With PBEsol, we obtain for C1 Cr1 N1 V1 [P4/mmm, no. 123] a density of 6.378 g/cc, a mean nearest-neighbour (NN) spacing of 2.025 angstrom, a lattice parameter along the a axis of 2.863 angstrom, a lattice constant c of 4.094 angstrom and an average nearest-neighbor distance at the 6-coordinate V site of 2.032 angstrom.
Calculations on As2 Ga3 P1 [I-4m2, no. 119] with r2SCAN+rVV10 yield an elastic constant C33 of 124.6 GPa, an elastic constant C44 of 62.79 GPa, a Hill-averaged Poisson ratio of 0.236, an empirical-model Hv of 7.628 GPa, an isotropic aggregate VP of 5.423 km s⁻¹ and a vt (polycrystal) of 3.186 km s⁻¹.
With WC, we obtain for La1 Si2 [P4132, no. 213] a N(E) within ~0.4 eV of EF of 0.696 states/eV per atom.
Calculations on Bi2 Na3 [C2/c, no. 15] with SevenNet-0 (machine-learned potential) yield an average volume per atom of 31.8 Å^3/atom.
With PBE+U, we obtain for Mn1 O8 Rb2 V2 [P4bm, no. 100] an enthalpy of formation of -2.21 eV atom⁻¹.
With LDA, we obtain for Fe1 Ta1 Te4 [P2/m, no. 10] a magnetic moment of 0.11 μB/atom.
With PBE+D3(BJ), we obtain for Cs2HgSe2 [Pbam] a conduction-band effective mass of 0.44 m_e.
Calculations on Al1 Ga1 In1 Sb3 [P3m1, no. 156] (+2% strain along [1-100], no Poisson relaxation) with PBE yield a calculated electronic band gap of 0.00 eV.
Calculations on ordered Ge0.5Si0.5O2 [P21/c, no. 14] (-1.2% (010) biaxial strain) with PBE yield a calculated direct gap Eg,dir of 2.929 eV.
With MS2, we obtain for a 2D sheet of Bi1 Mn1 Sb1 Te4 an E_vac − E_CBM of 4.09 eV.
Calculations on Nb1 O12 Ti5 [C2/m, no. 12] (-0.8% (001) biaxial strain) with PET-MAD-S 1.6 (machine-learned potential) yield an average volume per atom of 10.5 Å^3/atom.
Calculations on As1 Ba1 Cl1 Mn1 [Cm, no. 8] (+1.2% (001) biaxial strain) with vdW-DF-C09 yield a calculated electronic band gap of 0.56 eV.
With PBE+D3(BJ), we obtain for PtSb2 [P-3m1] a N(E) within ~0.4 eV of EF of 0.462 states/eV per atom.
Calculations on MgZnO2 [P3m1] (+1.6% biaxial strain in the (0001) plane) with PBE yield a lattice parameter along the a axis of 3.353 angstrom, a lattice constant c of 5.117 angstrom, a density of 4.056 g/cc, a mean nearest-neighbour (NN) spacing of 2.008 angstrom, a distance from zinc to the closest atom in its first coordination shell of 2.016 angstrom and a largest Zn–ligand distance in the first coordination shell of 2.021 angstrom.
With PBEsol, we obtain for zinc-blende GeC a reciprocal of the direction-averaged inverse hole effective mass of 0.339 m_e.
Calculations on Ge2 Sb1 Sc1 Te5 [P3m1, no. 156] (-0.5% (10-10) biaxial strain) with rev-vdW-DF2 yield an average volume per atom of 29.0 Å^3/atom.
Calculations on NaLiNb2O6 [R3] (-2% biaxial strain in the (11-20) plane) with vdW-DF-C09 yield a calculated electronic band gap of 2.96 eV.
Calculations on Ge1 Pt1 Zr1 [F-43m, no. 216] (pressurized to 4 GPa) with GW (G0W0 from PBE) yield a calculated direct gap Eg,dir of 2.589 eV.
Calculations on β-Si3N4 [P63/m] with PBEsol yield a structural energy difference relative to the Fd-3m form of -77.69 meV/atom.
Calculations on Co1 Ge1 Ni1 Si1 [P21, no. 4] with PET-OMat-S (machine-learned potential) yield an average volume per atom of 11.9 Å^3/atom.
Calculations on N5 Nb2 Zr3 [R-3m, no. 166] with r2SCAN+rVV10 yield a N(E) within ~0.2 eV of EF of 0.368 states/eV per atom.
Calculations on Cd7S4Se3 [R3m] with r2SCAN yield a conduction-band effective mass of 0.12 m_e.
With PET-OMAD-S (machine-learned potential), we obtain for SnSi7C8 [R3m] (+3% biaxial strain in the (0001) plane, other dimensions held) an elastic strain energy of 30.57 meV/atom and a half-trace of the in-plane stress tensor (compression negative) of 13.80 GPa.
With r2SCAN, we obtain for Cu1 In1 O2 [P3m1, no. 156] a N(E) within ~0.2 eV of EF of 0.425 states/eV per atom and a Fermi velocity averaged over the Fermi surface of 1.881 10⁵ m/s.
With rev-vdW-DF2, we obtain for MoWS4 [P-6m2] (+0.8% biaxial strain in the (0001) plane) an εzz (z normal to the (0001) plane) of -0.335 %.
With LDA, we obtain for Ag1 Cu3 Ni2 [Pm, no. 6] (+2.4% (001) biaxial strain) an average volume per atom of 11.8 Å^3/atom.
Calculations on Hf2 O8 Ti1 V1 [P2/m, no. 10] with PBE yield a magnetic moment of 0.08 μB/atom.
With LDA, we obtain for Al1 As2 In2 Sb1 [Imm2, no. 44] (remark: doubtful: the gap is so narrow that the bands may be crossed or inverted) a calculated direct gap Eg,dir of 0.035 eV.
With PBE, we obtain for Hg3 In1 Na8 Pb4 [P-6m2, no. 187] (+3% (0001) biaxial strain) a lattice parameter along the a axis of 5.412 angstrom, a lattice constant c of 20.21 angstrom, a density of 5.601 g/cc, a mean nearest-neighbour (NN) spacing of 3.246 angstrom, a distance from mercury to the closest atom in its first coordination shell of 3.124 angstrom and a largest Hg–ligand distance in the first coordination shell of 3.758 angstrom.
Calculations on ordered Hf0.5Zr0.5O2 [P-4m2, no. 115] (+3% [110] uniaxial strain) with PBE yield an average volume per atom of 11.6 Å^3/atom.
Calculations on Na1 S1 [F-43m, no. 216] with PBEsol yield a calculated electronic band gap of 0.00 eV.
Calculations on ordered Ga1.5Al0.5O3 [Cm, no. 8] (-0.75% [001] uniaxial strain) with PBE yield a largest O–ligand distance in the first coordination shell of 2.094 angstrom and an average strain perpendicular to the loading direction of 0.228 %.